Calculated properties

With DD-r2SCANH, we obtain for Ti substituting for Al in Sr3Al2P4 (space group C2/c) (25% Ti) a calculated gap between filled and empty levels of 1.128 eV, a net spin moment of the cell of 1 μB and a largest spin moment on one atom of 0.742 μB.
Calculations on the neutral Al(Ge) defect (site 1 of 2) in Al2Ge2O7 (space group P21/m) (supercell size: 44 atoms) with DD-r2SCANH yield a calculated gap between filled and empty levels of 4.205 eV, a net spin moment of the cell of 1 μB and a largest spin moment on one atom of 0.471 μB.
Calculations on U3O8 (space group Cmcm) with PBEsol0 yield a calculated gap between filled and empty levels of 2.934 eV and a largest spin moment on one atom of 0.865 μB.
With HSE06 hybrid DFT, we obtain for In6PAs2Sb3 (space group P1) a calculated gap between filled and empty levels of 0.106 eV.
With rev-vdW-DF2, we obtain for ZrSn4S2Se8 (space group P1) a calculated gap between filled and empty levels of 0.119 eV.
Calculations on N substituting for O (site 1 of 2) in K2Zn3O4 (space group C2/c) (1 in 16) with HSE06 hybrid DFT yield a calculated gap between filled and empty levels of 1.961 eV, a net spin moment of the cell of 1 μB and a largest spin moment on one atom of 0.622 μB.
Calculations on the Re(Ta) defect in rhombohedral Ba2BiTaO6 (1/4 substitution) with MN15 yield a calculated gap between filled and empty levels of 3.673 eV, a net spin moment of the cell of 2 μB and a largest spin moment on one atom of 1.718 μB.
Calculations on Te substituting for S in CuAu-ordered CuInS2 (space group P-4m2) (1 in 16) with TM yield a calculated gap between filled and empty levels of 0.079 eV.
With DFT (PBEsol), we obtain for the Cd(Fe) defect in Bi2FeAlO6 (space group R-3) (1/4 substitution) (remark: not the ground state) a calculated gap between filled and empty levels of 0.000 eV.
With HSE06 hybrid DFT, we obtain for the Sn(Al) defect (site 3 of 4) in GaAl2N2P (space group P1) (1/8 substitution) a calculated gap between filled and empty levels of 0.000 eV.
Calculations on the As(Se) defect (next to 1 Li and 3 Zn) in LiTlZnSe2 (space group P3m1) (1/12 substitution) with HSE06 hybrid DFT yield a calculated gap between filled and empty levels of 0.000 eV.
Calculations on the Mn(B) defect in magnesium boronitride (space group P4/mmm) (1/8 substitution) with DFT (PBEsol) yield a calculated gap between filled and empty levels of 0.000 eV.
Calculations on the Pb(Zn) defect (site 1 of 2) in beta-zinc diphosphide (1/16 substitution) with HSE06 hybrid DFT yield a calculated gap between filled and empty levels of 0.769 eV.
With DFT (PBEsol), we obtain for the neutral Ge(Zn) defect (4-fold site) in ordered Zn2Sn0.5Ge0.5O4 (space group C2/m) (supercell size: 28 atoms) a calculated gap between filled and empty levels of 0.000 eV.
Calculations on the Ge(P) defect in SrAgP (space group P63/mmc) (1/8 substitution) with HSE06 hybrid DFT yield a calculated gap between filled and empty levels of 0.000 eV.
With r2SCAN-L, we obtain for the Bi(Sb) defect (site 2 of 3) in Sb3Te2S (space group P-3m1) (1/18 substitution) a calculated gap between filled and empty levels of 0.040 eV.